Calculated properties

r2SCAN+rVV10 on rescaled r2SCAN geometries gives the bound He–vacancy pair, with the vacancy on the Ru site, in Al₃Ru₂ (space group I4/mmm) (remark: not checked against measurements) a log₁₀ c_v for 50% He trapping at 100 °C (c_v in vacancies per host atom) of -38.5, a log₁₀ c_v for 50% He trapping at 400 °C (c_v in vacancies per host atom) of -21.6 and a log₁₀ c_v for 50% He trapping at 800 °C (c_v in vacancies per host atom) of -13.7.

r2SCAN+rVV10 on rescaled r2SCAN geometries predicts that the bound He–vacancy pair, with the vacancy on the Si site, in palladium silicide (space group P6̄2m) (lowest-energy Si site) (remark: not checked against measurements) has a log₁₀ c_v for 50% He trapping at 100 °C (c_v in vacancies per host atom) of -16.1, a log₁₀ c_v for 50% He trapping at 400 °C (c_v in vacancies per host atom) of -9.3 and a log₁₀ c_v for 50% He trapping at 800 °C (c_v in vacancies per host atom) of -6.2.

PBEsol on rescaled r2SCAN geometries predicts that the bound He–vacancy pair, with the vacancy on the Ir site, in iridium oxide (space group P4₂/mnm) (remark: not checked against measurements) has a log₁₀ c_v for 50% He trapping at 100 °C (c_v in vacancies per host atom) of -14.1, a log₁₀ c_v for 50% He trapping at 400 °C (c_v in vacancies per host atom) of -7.8 and a log₁₀ c_v for 50% He trapping at 800 °C (c_v in vacancies per host atom) of -5.0.